Calculated properties

r²SCAN gives the (101) surface of NbSi (Cmcm) an electron work function of 4.37 eV.
r²SCAN predicts that a (100)-oriented surface of Heusler Co2FeSn (Fm-3m, cubic) has an electron work function of 4.34 eV.